DFT results

AlF3, recoiling Al atom, α-AlF3 structure, bonded to 6 F, 176-atom cell at 0 K, kicked along [1 -0.14 -0.86 -0.18], 22° from pointing at a bonded neighbour, on a line that passes 0.5 Å from the F atom 4.1 Å ahead by r2SCAN molecular dynamics => greatest kinetic energy of any other atom (after a recoil of 42.8 eV) 18.1 eV, greatest kinetic energy of any other atom (after a recoil of 51.4 eV) 21.2 eV, greatest kinetic energy of any other atom (after a recoil of 56.3 eV) 23.1 eV, greatest kinetic energy of any other atom (after a recoil of 61.6 eV) 24.9 eV
silica (SiO₂), PKA on the Si sublattice, α-quartz structure, PKA coordinated by 4 O, 180-atom supercell, T = 0 K, recoil direction ~3° from [0001] and 42° from the direction to a bonded neighbor, impact parameter 0.9 Å to the O atom 4.3 Å ahead by r2SCAN molecular dynamics => greatest kinetic energy of any other atom (after a recoil of 42.8 eV) 4.5 eV, greatest kinetic energy of any other atom (after a recoil of 46.9 eV) 4.6 eV, greatest kinetic energy of any other atom (after a recoil of 51.4 eV) 4.9 eV